DFT results

* Ti3Zn3C (Fd-3m): DFT (r2SCAN) rigidity modulus 98 GPa, Young's modulus (Y) 239 GPa